Relaxed structures from a DFT study of the reaction O-H* + SiH2Cl2 → O-SiH2Cl* + HCl (first ligand exchange) on hydroxylated α-Al2O3(0001), with 5.1 terminal OH and 5.1 bridging OH per nm²

They can include metastable forms, forms that only their symmetry keeps from distorting, and reference structures, such as a clean host or a free molecule. Many lattices were held, and may come from another functional. Learned potentials proposed many of the starting structures, and made any amorphous part.

A slab (56 Al, 2 Cl, 30 H, 98 O and 1 Si atoms), relaxed in r2SCAN+rVV10 with the first 56 atoms held:
187
Lattice="12.5758 0 0 -6.2879 10.891 0 0 0 27.5" pbc="T T F"
H 12.078 0.426 6.001
H 7.579 1.984 6.002
H 3.086 3.545 6.004
H -1.402 5.098 6.001
H 6.686 6.653 6.001
H 2.189 8.203 6
H -2.3 9.76 6
O 7.993 1.37 6.608
O 3.509 2.935 6.608
O -0.982 4.489 6.608
O 7.103 6.042 6.608
O 2.608 7.594 6.608
O -1.886 9.149 6.608
O 6.199 10.703 6.608
H 1.772 1.181 8.071
H 9.855 2.739 8.071
H 5.36 4.297 8.069
H 0.868 5.855 8.068
H -3.622 7.409 8.068
H 4.464 8.963 8.068
H -0.028 10.52 8.068
Al 7.934 1.521 8.303
Al 3.443 3.078 8.302
Al -1.048 4.634 8.303
Al 7.036 6.189 8.303
Al 2.545 7.744 8.302
Al -1.947 9.3 8.302
Al 6.138 10.856 8.303
O 1.209 1.086 8.858
O 9.294 2.642 8.858
O 4.803 4.198 8.859
O 0.311 5.755 8.858
O -4.18 7.31 8.858
O 3.904 8.866 8.857
O -0.588 10.422 8.856
O 10.981 0.625 9.012
O 3.784 1.529 9.038
O 6.489 2.181 9.012
O -0.707 3.085 9.038
O 1.997 3.737 9.012
O 7.378 4.64 9.038
O -2.493 5.293 9.012
O 2.887 6.196 9.038
O 5.591 6.848 9.012
O -1.605 7.752 9.038
O 1.1 8.405 9.012
O 6.479 9.307 9.038
O -3.392 9.96 9.012
O 1.988 10.864 9.038
Al 5.336 1.127 9.858
Al 0.844 2.683 9.858
Al 8.929 4.239 9.858
Al 4.438 5.794 9.858
Al -0.054 7.351 9.858
Al -4.545 8.906 9.858
Al 3.54 10.462 9.858
Al 2.73 0.521 10.199
Al 10.816 2.077 10.203
Al 6.324 3.631 10.201
Al 1.835 5.187 10.202
Al -2.658 6.744 10.199
Al 5.425 8.3 10.201
Al 0.935 9.856 10.202
O 4.305 0.081 11.087
O 6.747 0.551 11.123
O 9.604 0.965 11.143
O -0.19 1.639 11.098
O 2.248 2.104 11.121
O 5.118 2.521 11.137
O 7.899 3.194 11.1
O 10.338 3.665 11.132
O 0.623 4.076 11.14
O 3.411 4.745 11.097
O 5.85 5.214 11.13
O 8.71 5.629 11.144
O -1.087 6.302 11.098
O 1.355 6.772 11.126
O 4.22 7.187 11.137
O 6.998 7.858 11.097
O -3.14 8.323 11.117
O -0.274 8.74 11.134
O 2.508 9.417 11.099
O 4.945 9.885 11.126
O -4.771 10.298 11.132
Al -1.817 9.341 11.94
Al 12.559 0.006 11.952
Al 8.065 1.563 11.956
Al 3.577 3.109 11.955
Al -0.91 4.675 11.958
Al 7.17 6.228 11.952
Al 2.681 7.782 11.954
Al -4.482 8.812 12.45
Al 5.403 1.029 12.458
Al 0.912 2.586 12.459
Al 8.996 4.145 12.455
Al 4.509 5.691 12.458
Al 0.018 7.262 12.457
Al 3.603 10.367 12.46
O 8.352 0.071 13.287
O 11.216 0.49 13.284
O 1.083 0.953 13.312
O 3.861 1.637 13.254
O 6.727 2.041 13.288
O 9.172 2.518 13.322
O -0.63 3.189 13.281
O 2.237 3.602 13.276
O 4.684 4.065 13.328
O 7.467 4.739 13.292
O -2.262 5.16 13.313
O 0.184 5.625 13.312
O 2.975 6.297 13.262
O 5.831 6.71 13.287
O 8.269 7.178 13.318
O -1.529 7.85 13.263
O 1.343 8.272 13.288
O 3.781 8.735 13.317
O 6.556 9.406 13.267
O -3.16 9.815 13.253
O -0.703 10.284 13.287
Al 2.667 0.507 14.219
Al 10.744 2.066 14.216
Al 6.246 3.614 14.24
Al 1.768 5.179 14.202
Al -2.731 6.763 14.211
Al 5.352 8.299 14.217
Al 0.848 9.858 14.233
Al 7.225 6.145 14.543
Al 2.756 7.694 14.545
Al -1.751 9.257 14.521
Al -6.237 10.804 14.545
Al 8.12 1.458 14.552
Al 3.647 3.009 14.551
Al -0.834 4.596 14.556
O 6.962 0.43 15.438
O 9.678 1.071 15.376
O 2.477 1.973 15.389
O 5.185 2.596 15.403
O -1.982 3.538 15.43
O 0.708 4.176 15.373
O 6.095 5.083 15.416
O 8.788 5.759 15.412
O 1.606 6.625 15.371
O 4.303 7.279 15.383
O -2.902 8.208 15.398
O -0.211 8.846 15.356
O 5.178 9.752 15.392
O -4.696 10.398 15.37
O -2.143 10.854 15.402
O 7.759 3.058 15.526
O 3.277 4.611 15.54
O 6.867 7.735 15.546
O -0.325 1.507 15.557
O -1.182 6.199 15.585
O 2.379 9.277 15.588
Al 9.101 4.164 15.982
Al 1.042 2.627 16.107
Al 4.632 5.724 16.111
Al 0.195 7.325 16.098
Al -4.355 8.859 16.108
Al 3.738 10.414 16.116
Al 5.492 1.043 16.181
H 2.719 4.511 16.332
H 6.315 7.639 16.342
H -2.547 10.748 16.291
H 11.71 1.385 16.359
H 7.235 2.89 16.366
H -1.758 6.144 16.369
H 1.851 9.131 16.398
O 4.76 0.485 17.654
O 0.978 2.782 17.803
O 8.938 4.173 17.789
O 4.542 5.791 17.815
O 0.436 7.595 17.768
O -4.593 8.769 17.797
O 3.758 10.615 17.805
H 8.221 3.412 18.07
Cl 6.764 2.555 18.28
H 4.911 5.082 18.346
H 0.963 6.988 18.291
H 1.42 2.179 18.401
H 7.488 6.219 18.414
H -3.997 9.152 18.439
H 4.171 9.999 18.41
H 5.113 0.699 18.516
Cl -2.219 6.592 18.711
Si 8.67 5.465 18.846
H 8.564 4.884 20.193

A slab (56 Al, 2 Cl, 30 H, 98 O and 1 Si atoms), relaxed in r2SCAN+rVV10 with the first 56 atoms held:
187
Lattice="12.5758 0 0 -6.2879 10.891 0 0 0 27.5" pbc="T T F"
H 12.078 0.426 6.001
H 7.579 1.984 6.002
H 3.086 3.545 6.004
H -1.402 5.098 6.001
H 6.686 6.653 6.001
H 2.189 8.203 6
H -2.3 9.76 6
O 7.993 1.37 6.608
O 3.509 2.935 6.608
O -0.982 4.489 6.608
O 7.103 6.042 6.608
O 2.608 7.594 6.608
O -1.886 9.149 6.608
O 6.199 10.703 6.608
H 1.772 1.181 8.071
H 9.855 2.739 8.071
H 5.36 4.297 8.069
H 0.868 5.855 8.068
H -3.622 7.409 8.068
H 4.464 8.963 8.068
H -0.028 10.52 8.068
Al 7.934 1.521 8.303
Al 3.443 3.078 8.302
Al -1.048 4.634 8.303
Al 7.036 6.189 8.303
Al 2.545 7.744 8.302
Al -1.947 9.3 8.302
Al 6.138 10.856 8.303
O 1.209 1.086 8.858
O 9.294 2.642 8.858
O 4.803 4.198 8.859
O 0.311 5.755 8.858
O -4.18 7.31 8.858
O 3.904 8.866 8.857
O -0.588 10.422 8.856
O 10.981 0.625 9.012
O 3.784 1.529 9.038
O 6.489 2.181 9.012
O -0.707 3.085 9.038
O 1.997 3.737 9.012
O 7.378 4.64 9.038
O -2.493 5.293 9.012
O 2.887 6.196 9.038
O 5.591 6.848 9.012
O -1.605 7.752 9.038
O 1.1 8.405 9.012
O 6.479 9.307 9.038
O -3.392 9.96 9.012
O 1.988 10.864 9.038
Al 5.336 1.127 9.858
Al 0.844 2.683 9.858
Al 8.929 4.239 9.858
Al 4.438 5.794 9.858
Al -0.054 7.351 9.858
Al -4.545 8.906 9.858
Al 3.54 10.462 9.858
Al 2.729 0.521 10.198
Al 10.816 2.077 10.203
Al 6.325 3.631 10.201
Al 1.834 5.187 10.202
Al -2.657 6.743 10.199
Al 5.425 8.3 10.2
Al 0.936 9.857 10.201
O 4.305 0.083 11.087
O 6.747 0.552 11.126
O 9.605 0.965 11.143
O -0.19 1.639 11.097
O 2.251 2.103 11.123
O 5.119 2.52 11.14
O 7.898 3.194 11.101
O 10.338 3.664 11.133
O 0.625 4.076 11.141
O 3.411 4.744 11.098
O 5.849 5.213 11.13
O 8.71 5.629 11.145
O -1.086 6.302 11.098
O 1.355 6.772 11.126
O 4.22 7.187 11.136
O 6.997 7.858 11.096
O -3.141 8.324 11.116
O -0.274 8.742 11.134
O 2.507 9.417 11.098
O 4.944 9.885 11.124
O -4.771 10.299 11.132
Al -1.817 9.342 11.934
Al 12.558 0.006 11.951
Al 8.068 1.563 11.958
Al 3.576 3.109 11.956
Al -0.91 4.674 11.961
Al 7.17 6.228 11.953
Al 2.682 7.782 11.952
Al -4.486 8.811 12.448
Al 5.405 1.031 12.455
Al 0.911 2.587 12.459
Al 8.999 4.146 12.46
Al 4.51 5.691 12.458
Al 0.017 7.259 12.456
Al 3.604 10.367 12.459
O 8.353 0.071 13.287
O 11.215 0.492 13.284
O 1.08 0.955 13.309
O 3.867 1.634 13.264
O 6.728 2.043 13.297
O 9.171 2.516 13.324
O -0.627 3.191 13.28
O 2.241 3.6 13.278
O 4.686 4.063 13.333
O 7.465 4.738 13.29
O -2.255 5.163 13.309
O 0.185 5.625 13.316
O 2.974 6.294 13.261
O 5.831 6.706 13.287
O 8.266 7.179 13.313
O -1.533 7.846 13.257
O 1.341 8.27 13.284
O 3.78 8.734 13.314
O 6.551 9.407 13.263
O -3.161 9.816 13.253
O -0.706 10.289 13.29
Al 2.655 0.507 14.214
Al 10.745 2.072 14.22
Al 6.252 3.621 14.237
Al 1.768 5.177 14.203
Al -2.738 6.757 14.206
Al 5.352 8.297 14.218
Al 0.852 9.853 14.229
Al 7.23 6.141 14.547
Al 2.755 7.691 14.542
Al -1.76 9.248 14.51
Al 6.328 10.803 14.542
Al 8.132 1.463 14.555
Al 3.652 3.011 14.555
Al -0.832 4.596 14.565
O -0.223 8.852 15.339
O 6.976 0.427 15.434
O 9.682 1.064 15.379
O 2.486 1.967 15.389
O 5.2 2.598 15.416
O -1.986 3.536 15.419
O 0.714 4.168 15.375
O 6.096 5.08 15.422
O 8.794 5.753 15.395
O 1.605 6.619 15.369
O 4.3 7.277 15.374
O -2.904 8.201 15.394
O 5.172 9.75 15.394
O -4.706 10.393 15.358
O -2.16 10.839 15.422
O 6.864 7.735 15.54
O -0.323 1.507 15.556
O 7.78 3.066 15.559
O 3.285 4.607 15.551
O -1.162 6.2 15.618
O 2.37 9.263 15.585
Al 5.483 1.011 16.115
Al 1.049 2.618 16.111
Al 9.13 4.185 16.057
Al 4.633 5.732 16.113
Al 0.209 7.348 16.099
Al -4.353 8.861 16.106
Al 3.726 10.402 16.117
H 2.721 4.505 16.338
H 6.328 7.636 16.346
H -2.563 10.723 16.309
H 11.707 1.388 16.354
H 7.228 2.917 16.357
H -1.76 6.153 16.385
H 1.868 9.081 16.411
O 4.891 0.629 17.689
O 0.572 7.803 17.712
O 1.015 2.752 17.808
O 9.088 4.253 17.802
O 4.536 5.857 17.811
O -4.544 8.903 17.797
O 3.698 10.58 17.809
H 1.077 7.238 18.3
H 5.429 0.285 18.401
H 1.468 2.131 18.381
H 8.126 3.114 18.355
H 4.909 5.21 18.411
H -3.884 8.59 18.414
H 4.107 9.973 18.426
Cl 6.979 2.454 18.569
H 7.641 6.166 18.73
Cl -2.125 6.743 18.766
Si 8.889 5.404 18.933
H 8.971 4.794 20.27

A slab (56 Al, 2 Cl, 30 H, 98 O and 1 Si atoms), relaxed in r2SCAN+rVV10 with the first 56 atoms held:
187
Lattice="12.5758 0 0 -6.2879 10.891 0 0 0 27.5" pbc="T T F"
H 12.078 0.426 6.001
H 7.579 1.984 6.002
H 3.086 3.545 6.004
H -1.402 5.098 6.001
H 6.686 6.653 6.001
H 2.189 8.203 6
H -2.3 9.76 6
O 7.993 1.37 6.608
O 3.509 2.935 6.608
O -0.982 4.489 6.608
O 7.103 6.042 6.608
O 2.608 7.594 6.608
O -1.886 9.149 6.608
O 6.199 10.703 6.608
H 1.772 1.181 8.071
H 9.855 2.739 8.071
H 5.36 4.297 8.069
H 0.868 5.855 8.068
H -3.622 7.409 8.068
H 4.464 8.963 8.068
H -0.028 10.52 8.068
Al 7.934 1.521 8.303
Al 3.443 3.078 8.302
Al -1.048 4.634 8.303
Al 7.036 6.189 8.303
Al 2.545 7.744 8.302
Al -1.947 9.3 8.302
Al 6.138 10.856 8.303
O 1.209 1.086 8.858
O 9.294 2.642 8.858
O 4.803 4.198 8.859
O 0.311 5.755 8.858
O -4.18 7.31 8.858
O 3.904 8.866 8.857
O -0.588 10.422 8.856
O 10.981 0.625 9.012
O 3.784 1.529 9.038
O 6.489 2.181 9.012
O -0.707 3.085 9.038
O 1.997 3.737 9.012
O 7.378 4.64 9.038
O -2.493 5.293 9.012
O 2.887 6.196 9.038
O 5.591 6.848 9.012
O -1.605 7.752 9.038
O 1.1 8.405 9.012
O 6.479 9.307 9.038
O -3.392 9.96 9.012
O 1.988 10.864 9.038
Al 5.336 1.127 9.858
Al 0.844 2.683 9.858
Al 8.929 4.239 9.858
Al 4.438 5.794 9.858
Al -0.054 7.351 9.858
Al -4.545 8.906 9.858
Al 3.54 10.462 9.858
Al 2.73 0.521 10.199
Al 10.816 2.077 10.203
Al 6.324 3.631 10.201
Al 1.835 5.187 10.202
Al -2.657 6.744 10.199
Al 5.425 8.3 10.2
Al 0.935 9.856 10.201
O 4.305 0.082 11.086
O 6.747 0.551 11.123
O 9.604 0.965 11.144
O -0.19 1.639 11.098
O 2.249 2.104 11.121
O 5.119 2.521 11.137
O 7.899 3.195 11.1
O 10.339 3.664 11.133
O 0.624 4.076 11.14
O 3.411 4.745 11.097
O 5.85 5.214 11.13
O 8.711 5.629 11.145
O -1.087 6.302 11.099
O 1.355 6.771 11.127
O 4.221 7.187 11.137
O 6.999 7.857 11.097
O -3.14 8.323 11.117
O -0.274 8.74 11.134
O 2.508 9.417 11.099
O 4.945 9.885 11.125
O -4.77 10.298 11.132
Al -1.816 9.342 11.938
Al 12.559 0.005 11.951
Al 8.065 1.563 11.957
Al 3.577 3.109 11.954
Al -0.91 4.675 11.959
Al 7.171 6.227 11.953
Al 2.682 7.782 11.954
Al -4.482 8.811 12.449
Al 5.404 1.03 12.457
Al 0.913 2.586 12.459
Al 8.998 4.144 12.456
Al 4.51 5.691 12.458
Al 0.018 7.261 12.458
Al 3.603 10.367 12.459
O 8.352 0.07 13.288
O 11.216 0.49 13.283
O 1.083 0.953 13.31
O 3.863 1.637 13.253
O 6.728 2.041 13.289
O 9.174 2.517 13.324
O -0.628 3.189 13.283
O 2.238 3.602 13.277
O 4.687 4.065 13.329
O 7.469 4.739 13.294
O -2.26 5.159 13.315
O 0.185 5.625 13.315
O 2.975 6.297 13.264
O 5.832 6.709 13.287
O 8.269 7.178 13.319
O -1.529 7.849 13.262
O 1.342 8.271 13.287
O 3.78 8.735 13.316
O 6.556 9.406 13.265
O -3.16 9.815 13.252
O -0.703 10.284 13.285
Al 2.668 0.508 14.216
Al 10.746 2.064 14.217
Al 6.248 3.614 14.244
Al 1.77 5.179 14.205
Al -2.73 6.763 14.211
Al 5.352 8.299 14.215
Al 0.846 9.858 14.232
Al 7.226 6.146 14.545
Al 2.753 7.695 14.545
Al -1.753 9.258 14.519
Al -6.237 10.803 14.543
Al 8.121 1.455 14.553
Al 3.651 3.009 14.551
Al -0.83 4.595 14.56
O -0.214 8.847 15.35
O 6.961 0.429 15.439
O 9.679 1.068 15.38
O 2.481 1.971 15.384
O 5.187 2.598 15.406
O -1.979 3.536 15.431
O 0.711 4.173 15.378
O 6.096 5.084 15.419
O 8.79 5.76 15.414
O 1.605 6.625 15.373
O 4.302 7.28 15.38
O -2.903 8.208 15.398
O 5.178 9.752 15.389
O -4.695 10.398 15.368
O -2.141 10.854 15.4
O 7.761 3.056 15.526
O 3.279 4.611 15.542
O 6.867 7.736 15.546
O -0.324 1.506 15.554
O -1.178 6.201 15.59
O 2.375 9.277 15.584
Al 9.103 4.163 15.979
Al 1.046 2.62 16.105
Al 4.632 5.728 16.11
Al 0.198 7.332 16.101
Al -4.355 8.86 16.109
Al 3.737 10.408 16.117
Al 5.492 1.044 16.185
H 2.721 4.508 16.333
H 6.312 7.643 16.341
H -2.55 10.75 16.288
H 11.715 1.381 16.357
H 7.25 2.872 16.371
H -1.761 6.146 16.369
H 1.848 9.132 16.397
O 4.732 0.505 17.653
O 0.998 2.742 17.805
O 8.944 4.171 17.786
O 4.546 5.811 17.814
O 0.451 7.651 17.761
O -4.595 8.767 17.797
O 3.758 10.58 17.809
H 8.252 3.389 18.071
Cl 6.83 2.47 18.278
H 1.002 7.084 18.302
H 1.465 2.128 18.373
H 4.914 5.112 18.357
H 7.493 6.215 18.409
H -4.021 9.185 18.438
H 4.181 9.957 18.4
H 5.088 0.708 18.518
Cl -2.212 6.592 18.704
Si 8.677 5.463 18.84
H 8.573 4.884 20.187

A slab (56 Al, 2 Cl, 30 H, 98 O and 1 Si atoms), relaxed in r2SCAN+rVV10 with the first 56 atoms held:
187
Lattice="12.5758 0 0 -6.2879 10.891 0 0 0 27.5" pbc="T T F"
H 12.078 0.426 6.001
H 7.579 1.984 6.002
H 3.086 3.545 6.004
H -1.402 5.098 6.001
H 6.686 6.653 6.001
H 2.189 8.203 6
H -2.3 9.76 6
O 7.993 1.37 6.608
O 3.509 2.935 6.608
O -0.982 4.489 6.608
O 7.103 6.042 6.608
O 2.608 7.594 6.608
O -1.886 9.149 6.608
O 6.199 10.703 6.608
H 1.772 1.181 8.071
H 9.855 2.739 8.071
H 5.36 4.297 8.069
H 0.868 5.855 8.068
H -3.622 7.409 8.068
H 4.464 8.963 8.068
H -0.028 10.52 8.068
Al 7.934 1.521 8.303
Al 3.443 3.078 8.302
Al -1.048 4.634 8.303
Al 7.036 6.189 8.303
Al 2.545 7.744 8.302
Al -1.947 9.3 8.302
Al 6.138 10.856 8.303
O 1.209 1.086 8.858
O 9.294 2.642 8.858
O 4.803 4.198 8.859
O 0.311 5.755 8.858
O -4.18 7.31 8.858
O 3.904 8.866 8.857
O -0.588 10.422 8.856
O 10.981 0.625 9.012
O 3.784 1.529 9.038
O 6.489 2.181 9.012
O -0.707 3.085 9.038
O 1.997 3.737 9.012
O 7.378 4.64 9.038
O -2.493 5.293 9.012
O 2.887 6.196 9.038
O 5.591 6.848 9.012
O -1.605 7.752 9.038
O 1.1 8.405 9.012
O 6.479 9.307 9.038
O -3.392 9.96 9.012
O 1.988 10.864 9.038
Al 5.336 1.127 9.858
Al 0.844 2.683 9.858
Al 8.929 4.239 9.858
Al 4.438 5.794 9.858
Al -0.054 7.351 9.858
Al -4.545 8.906 9.858
Al 3.54 10.462 9.858
Al 2.729 0.52 10.2
Al 10.817 2.078 10.203
Al 6.324 3.632 10.199
Al 1.832 5.188 10.201
Al -2.656 6.743 10.202
Al 5.426 8.3 10.201
Al 0.935 9.855 10.199
O 4.303 0.081 11.091
O 6.744 0.549 11.121
O 9.607 0.966 11.14
O -0.189 1.638 11.099
O 2.251 2.103 11.125
O 5.115 2.52 11.139
O 7.9 3.193 11.097
O 10.34 3.664 11.135
O 0.624 4.073 11.142
O 3.408 4.746 11.093
O 5.849 5.215 11.128
O 8.712 5.63 11.144
O -1.086 6.301 11.098
O 1.353 6.772 11.124
O 4.22 7.187 11.137
O 7 7.857 11.099
O -3.141 8.326 11.122
O -0.274 8.743 11.134
O 2.509 9.416 11.095
O 4.947 9.885 11.125
O -4.768 10.298 11.137
Al 8.067 1.56 11.946
Al -1.815 9.339 11.943
Al 12.56 0.005 11.954
Al 3.573 3.114 11.952
Al -0.909 4.674 11.966
Al 7.173 6.228 11.955
Al 2.679 7.783 11.952
Al 5.4 1.029 12.451
Al 0.909 2.587 12.461
Al 9.003 4.146 12.457
Al 4.506 5.702 12.453
Al 0.014 7.257 12.458
Al -4.479 8.807 12.459
Al 3.607 10.365 12.457
O 8.355 0.069 13.27
O 11.217 0.488 13.284
O 1.081 0.955 13.314
O 3.866 1.63 13.272
O 6.73 2.045 13.274
O 9.172 2.521 13.328
O -0.629 3.188 13.287
O 2.239 3.598 13.281
O 4.675 4.068 13.312
O 7.464 4.741 13.276
O -2.259 5.156 13.317
O 0.185 5.62 13.309
O 2.97 6.296 13.258
O 5.834 6.709 13.287
O 8.272 7.171 13.326
O -1.533 7.848 13.256
O 1.342 8.27 13.279
O 3.78 8.735 13.313
O 6.556 9.404 13.272
O -3.158 9.825 13.272
O -0.715 10.294 13.298
Al 2.653 0.513 14.219
Al 10.749 2.066 14.223
Al 6.241 3.629 14.182
Al 1.765 5.179 14.203
Al -2.723 6.746 14.235
Al 5.348 8.297 14.219
Al 0.852 9.847 14.219
Al 8.128 1.457 14.535
Al 2.753 7.689 14.546
Al -1.758 9.247 14.524
Al 6.333 10.798 14.549
Al 3.648 3.018 14.554
Al -0.831 4.599 14.574
Al 7.229 6.142 14.551
O -0.216 8.845 15.33
O 6.979 0.414 15.394
O 9.673 1.068 15.371
O 2.493 1.967 15.401
O 5.212 2.608 15.375
O -1.982 3.531 15.44
O 0.718 4.163 15.375
O 6.09 5.068 15.401
O 8.775 5.724 15.415
O 1.598 6.618 15.364
O 4.303 7.274 15.363
O -2.907 8.195 15.381
O 5.17 9.75 15.4
O -4.697 10.393 15.37
O -2.133 10.835 15.523
O -0.325 1.501 15.55
O 7.758 3.056 15.55
O 3.29 4.611 15.555
O -1.176 6.196 15.59
O 6.873 7.729 15.572
O 2.376 9.256 15.596
Al 9.119 4.158 16.041
Al 5.521 1.04 16.104
Al 1.044 2.614 16.114
Al 4.642 5.735 16.118
Al 0.192 7.337 16.099
Al -4.337 8.855 16.12
Al 3.721 10.407 16.117
H 7.078 3.025 16.249
H 2.72 4.516 16.338
H -2.654 10.723 16.34
H 11.728 1.373 16.363
H -1.714 6.119 16.429
H 6.314 7.622 16.363
H 1.864 9.06 16.414
O 0.561 7.835 17.693
O 5.366 1.089 17.792
O 0.941 2.721 17.806
O 8.91 3.918 17.841
O 4.591 5.907 17.805
O -4.328 9.005 17.814
O 3.708 10.671 17.799
H 8.565 3.047 18.11
H -3.772 8.41 18.326
H 5.751 0.458 18.4
H 1.372 2.126 18.419
H 5.015 5.294 18.414
H 7.523 6.194 18.41
Cl -2.326 6.295 18.361
H 0.936 7.262 18.364
H 4.049 10.067 18.459
Si 8.34 5.125 18.997
Cl 6.647 3.806 19.438
H 8.892 5.087 20.351

A slab (56 Al, 2 Cl, 30 H, 98 O and 1 Si atoms), relaxed in r2SCAN+rVV10 with the first 56 atoms held:
187
Lattice="12.5758 0 0 -6.2879 10.891 0 0 0 27.5" pbc="T T F"
H 12.078 0.426 6.001
H 7.579 1.984 6.002
H 3.086 3.545 6.004
H -1.402 5.098 6.001
H 6.686 6.653 6.001
H 2.189 8.203 6
H -2.3 9.76 6
O 7.993 1.37 6.608
O 3.509 2.935 6.608
O -0.982 4.489 6.608
O 7.103 6.042 6.608
O 2.608 7.594 6.608
O -1.886 9.149 6.608
O 6.199 10.703 6.608
H 1.772 1.181 8.071
H 9.855 2.739 8.071
H 5.36 4.297 8.069
H 0.868 5.855 8.068
H -3.622 7.409 8.068
H 4.464 8.963 8.068
H -0.028 10.52 8.068
Al 7.934 1.521 8.303
Al 3.443 3.078 8.302
Al -1.048 4.634 8.303
Al 7.036 6.189 8.303
Al 2.545 7.744 8.302
Al -1.947 9.3 8.302
Al 6.138 10.856 8.303
O 1.209 1.086 8.858
O 9.294 2.642 8.858
O 4.803 4.198 8.859
O 0.311 5.755 8.858
O -4.18 7.31 8.858
O 3.904 8.866 8.857
O -0.588 10.422 8.856
O 10.981 0.625 9.012
O 3.784 1.529 9.038
O 6.489 2.181 9.012
O -0.707 3.085 9.038
O 1.997 3.737 9.012
O 7.378 4.64 9.038
O -2.493 5.293 9.012
O 2.887 6.196 9.038
O 5.591 6.848 9.012
O -1.605 7.752 9.038
O 1.1 8.405 9.012
O 6.479 9.307 9.038
O -3.392 9.96 9.012
O 1.988 10.864 9.038
Al 5.336 1.127 9.858
Al 0.844 2.683 9.858
Al 8.929 4.239 9.858
Al 4.438 5.794 9.858
Al -0.054 7.351 9.858
Al -4.545 8.906 9.858
Al 3.54 10.462 9.858
Al 2.731 0.52 10.201
Al 10.816 2.077 10.2
Al 6.324 3.632 10.2
Al 1.833 5.189 10.2
Al -2.658 6.744 10.2
Al 5.426 8.299 10.201
Al 0.936 9.856 10.201
O 4.305 0.08 11.095
O 6.744 0.549 11.125
O 9.607 0.963 11.139
O -0.187 1.636 11.095
O 2.252 2.104 11.124
O 5.116 2.519 11.139
O 7.897 3.193 11.096
O 10.336 3.66 11.125
O 0.624 4.076 11.137
O 3.407 4.749 11.096
O 5.846 5.216 11.127
O 8.708 5.631 11.14
O -1.085 6.304 11.095
O 1.355 6.772 11.127
O 4.218 7.187 11.14
O 7 7.859 11.097
O -3.137 8.327 11.126
O -0.273 8.743 11.139
O 2.509 9.415 11.098
O 4.947 9.883 11.126
O -4.765 10.298 11.138
Al 12.56 0.004 11.951
Al 8.068 1.561 11.952
Al 3.576 3.116 11.951
Al -0.915 4.672 11.95
Al 7.17 6.228 11.955
Al 2.68 7.784 11.956
Al -1.813 9.339 11.952
Al 5.404 1.031 12.456
Al 0.913 2.587 12.454
Al 8.995 4.144 12.456
Al 4.506 5.698 12.457
Al 0.016 7.255 12.457
Al -4.477 8.81 12.457
Al 3.607 10.366 12.457
O 8.355 0.072 13.271
O 11.22 0.488 13.282
O 1.084 0.956 13.312
O 3.864 1.626 13.269
O 6.727 2.044 13.285
O 9.167 2.512 13.312
O -0.627 3.183 13.266
O 2.237 3.599 13.279
O 4.678 4.067 13.315
O 7.457 4.74 13.275
O -2.255 5.156 13.283
O 0.187 5.624 13.313
O 2.969 6.297 13.275
O 5.83 6.711 13.287
O 8.271 7.178 13.317
O -1.524 7.85 13.271
O 1.341 8.268 13.287
O 3.779 8.735 13.319
O 6.559 9.407 13.267
O -3.152 9.821 13.282
O -0.711 10.291 13.314
Al 2.656 0.513 14.213
Al 10.741 2.07 14.209
Al 6.248 3.628 14.218
Al 1.759 5.182 14.213
Al -2.731 6.737 14.217
Al 5.353 8.296 14.213
Al 0.861 9.852 14.214
Al 8.134 1.468 14.545
Al 3.642 3.018 14.544
Al -0.845 4.578 14.542
Al -1.742 9.245 14.545
Al -6.236 10.802 14.545
Al 7.237 6.135 14.551
Al 2.749 7.691 14.556
O 6.983 0.414 15.402
O 9.685 1.062 15.367
O 2.489 1.967 15.398
O 5.192 2.616 15.375
O -1.995 3.521 15.391
O 0.703 4.171 15.368
O 6.08 5.085 15.407
O 8.787 5.723 15.38
O 1.593 6.637 15.404
O 4.304 7.283 15.387
O -2.893 8.19 15.4
O -0.191 8.84 15.372
O 5.187 9.747 15.396
O -4.687 10.393 15.366
O 3.266 4.612 15.536
O -2.114 10.839 15.547
O -0.315 1.502 15.556
O 7.765 3.062 15.552
O -1.215 6.169 15.552
O 6.878 7.739 15.55
O 2.386 9.287 15.567
Al 5.532 1.067 16.11
Al 1.043 2.625 16.109
Al 9.136 4.17 16.102
Al 4.621 5.723 16.111
Al 0.143 7.291 16.111
Al -4.334 8.854 16.111
Al 3.747 10.412 16.111
H 11.703 1.397 16.348
H 7.215 2.96 16.349
H 2.713 4.518 16.332
H -1.764 6.068 16.35
H 6.309 7.639 16.332
H 1.816 9.187 16.35
H -2.662 10.738 16.346
O 5.431 1.191 17.803
O 0.975 2.793 17.801
O 9.093 4.269 17.802
O 4.474 5.795 17.81
H 7.309 6.214 17.809
O 0.047 7.445 17.802
O -4.383 9.004 17.808
O 3.736 10.603 17.802
H 5.872 0.612 18.425
H 1.364 2.179 18.424
H 9.535 3.655 18.389
H 4.686 5.06 18.39
H 0.416 6.825 18.431
H -3.785 8.548 18.406
H 4.167 10.012 18.419
Si 7.208 6.264 19.27
H 6.277 7.283 19.776
Cl 6.583 4.444 19.977
Cl -3.518 6.698 20.053
